Formula	Symmetry	Case	Functional	Remark	Result
gas-phase reaction SeH(OEt) → SeH + OEt	-	-	r2SCAN-D4//PBE0-D3(BJ)	not checked against measurements	bond dissociation enthalpy at 298 K 195.6 kJ/mol
the gas-phase ion-pair formation e⁻ + NbOCl → NbO⁺ + Cl⁻ + e⁻	-	-	CCSD(T)//ωB97X-D3(BJ)	not checked against measurements; some of this molecule's thresholds have a large triples correction	thermochemical threshold energy at 0 K 8.10 eV
Si	-	N-N pair (N_Si–N_Si), lowest-energy configuration for each charge state	r²SCAN	-	lowest principal value of the elastic dipole (positive if it expands the crystal) (charge 0) -34.7 eV; middle principal value of the elastic dipole (positive if it expands the crystal) (charge 0) -34.7 eV; highest principal value of the elastic dipole (positive if it expands the crystal) (charge 0) -2.3 eV
hydroxylated α-Al2O3 (0001) facet with bridge-bonded OH at a surface concentration of 15.3/nm²	-	surface O atom (bonded to H, and to Sn of the adsorbate; 3.2 Å above the adsorbate-free surface's top heavy atom) beside reacted SnF4 (split into F3HOSn (with OH from the slab, on O) and F (on Al)), at a coverage of 0.73/nm²	r2SCAN ΔSCF on r2SCAN+rVV10 geometries	its lab check passed, but had no case like this; other products may be lower	initial-state part of the O 1s shift (relative to the substrate's own line) 1.50 eV
oxidative addition reaction Ir(CH2CHCH2)(CO)2 + SiH2Cl2 → IrH(CH2CHCH2)(SiHCl2)(CO)2 in the gas phase	-	-	PBE0-D3(BJ)//ωB97X-D3(BJ)	the same calculation in ωB97M-V missed its lab check on transition metals' reaction enthalpies	reaction enthalpy at 298 K -100.4 kJ/mol
gas-phase dissociative ionization e⁻ + Zn(NHtBu)2 → Zn(NHtBu)⁺ + NHtBu + 2 e⁻	-	-	r2SCAN-D4//ωB97X-D3(BJ)	not checked against measurements	thermochemical threshold energy at 0 K 10.57 eV
surface-bound SiH3CH2CHCH2 on silicon-terminated NiSi2(111)	-	-	detailed balance with unit sticking on rev-vdW-DF2	this method missed its lab check on binding energies	log10 of the desorption rate constant in s⁻¹ (200 °C) 7.6; log10 of the desorption rate constant in s⁻¹ (300 °C) 9.4; log10 of the desorption rate constant in s⁻¹ (400 °C) 10.7
Sc in place of one Al atom in the top plane of the Al/Sc-terminated Al3Sc(111) surface	-	-	BEEF-vdW on rescaled rev-vdW-DF2 geometries	the same calculation in rev-vdW-DF2 missed its lab check on pure metals	substitution energy (Sc taken from solid Sc, Al returned to solid Al) 0.27 eV; segregation energy (from the like site 4.9 Å deep, negative if this site is favored) -0.51 eV
TaN	P-6m2	He migration by the interstitial mechanism	RPBE on rescaled r2SCAN geometries	not checked against measurements	migration barrier for diffusion along [001] (without zero-point energy) 1.11 eV; migration barrier for diffusion along [001] (with zero-point energy from r2SCAN) 1.04 eV
OH-terminated α-cristobalite SiO2(101) bearing 4.9 single Si–OH groups per square nanometer	-	C atom (in C6H19AlN3; bonded to 3 H and N; C-N 1.48 Å; one of 2 alike) of reacted Al(NMe2)3 (turned into C6H19AlN3 (with H from the slab, on O)), at a coverage of 0.61/nm²	PBEsol ΔSCF on r2SCAN+rVV10 geometries	its lab check passed, but had no case like this; other products may be lower	core-level C 1s binding energy (from the vacuum level of the adsorbate-free surface, calibrated to one measured line) 291.75 eV
monoclinic O2Zr	P2_1/c	O-O pair (O_i–O_i), charge +1, spin 1/2, about C1 symmetry, nucleus: O with 3 Zr at 2.06 to 2.14 Å and 1 O at 2.28 Å, 2.28 Å from the atom with the most spin	HSE	-	net p spin on the atom (in its PAW sphere) 0.093 electrons
Hf-alloyed SrTiO3 perovskite with 1 Hf on the Ti sublattice per 4 formula units	-	biaxially strained (001) film, ε = 0%, space group P1	DD-PBE0 on r2SCAN+rVV10 geometries	not checked against measurements; for one orientation of the dopants	computed band gap 3.9 eV
Ga-Zn-O in the amorphous phase (Ga:Zn at. ratio 2:1)	-	O atom (bonded to 2 Ga and 1 Zn at 1.83 to 2.07 Å), undefected host, quenched structure no. 1	r²SCAN	such values missed their lab check; a learned potential made the glass	quadrupole coupling C_Q of ¹⁷O 4.28 MHz; field-gradient asymmetry η 0.85
TiN(001)/a-SiO2/TiN(001) MIM structure with 1.7 added oxygen atoms per nm²	-	Si atom (bonded to 3 O at 1.62 to 1.72 Å and 1 Si at 2.36 Å; 1.3 Å from the defect's centre; 3.5 Å into the amorphous SiO2 from the electrode's outer plane) at an O vacancy (3.8 Å into the amorphous SiO2 from the electrode's outer plane) in a stack	PBEsol ΔSCF on r2SCAN geometries	atoms' shifts narrowly missed their lab check; one small model of the interface; the oxide's binding energies are probably too high	core-level Si 2p binding energy (from the Fermi level, calibrated to one measured line) 102.73 eV
c-In2O3	-	at 300 K within the relaxation time approximation	r2SCAN + Boltzmann transport (3- and 4-phonon and isotope scattering)	-	phonon mean free path (below which 10% of the heat is carried) 8.0 nm; phonon mean free path (below which 50% of the heat is carried) 130 nm; phonon mean free path (below which 90% of the heat is carried) 570 nm
bare Cu(111)	-	reaction [C5H7N2]* + Ru(tmm)(CO)3 → [C5H7N2]Ru(tmm)(CO)2* + CO (Ru(tmm)(CO)3 = tricarbonyl(trimethylenemethane)ruthenium) at a full inhibitor layer of 1,3-dimethylimidazol-2-ylidene (bound by IMe → C5H7N2* + ½ H2; 3.4 per nm²), less one molecule per cell,, 1.48 nm² cell, gas at 10 Pa	transition-state theory on rev-vdW-DF2//r2SCAN+rVV10	not checked against measurements; from a constrained structure, not a true saddle; with estimated vibrations	log10 of the rate constant of the reaction from the adsorbed state in s⁻¹ (250 °C) -18.0